DFT results

[r2SCAN+rVV10] one fluorine atom on free-standing monolayer hexagonal BN with a four-atom pore made by removing one N and its three neighbours, at the maximum of the minimum-energy path through the sheet (remark: bonds of the sheet break open; within the noise): 3rd-highest guest vibrational wavenumber in the frozen-sheet harmonic approximation, imaginary as negative = -71 cm⁻¹